First-principles data

Within r²SCAN, inverse spinel MgGa₂O₄ (Imma) is found to have a V/N of 10 Å^3/atom.

Within SevenNet-0 (machine-learned potential), SrCaCdGa (F4̄3m) (remark: without LO-TO splitting) is found to have an ω_max(Γ) of 125 cm⁻¹.

Within r²SCAN, Sr₂CdBi₂ (Cmc2₁) (lattice fixed to that of Sr₂MgBi₂) is found to have a lowest zone-center optical phonon frequency (negative if imaginary) of 41.33 cm⁻¹.

Within GGA-PBEsol, Sc₂ZrZnCu₂Al₃ (Amm2) (remark: without LO-TO splitting) is found to have an ω_max(Γ) of 321 cm⁻¹.

Cu3AsTe2Se2 (C2) (+2% uniaxial strain along [001]) was studied in r²SCAN+SOC, where its density of electronic states g(E) within roughly 0.2 eV on either side of the Fermi level equals 0.285 states/eV per atom.

Within SevenNet-l3i5 (machine-learned potential), In₃Sc₂Au₂Zn (P4̄m2) is found to have a heat of formation of -0.4 eV atom⁻¹.

Within PET-MAD-S 1.6 (machine-learned potential), Zr₄N₃ (I4/mmm) is found to have an incompressibility of 190 GPa.

Within LDA, NaAg₂Cl₃ (I4/mmm) is found to have a heat of formation of -1.0 eV atom⁻¹.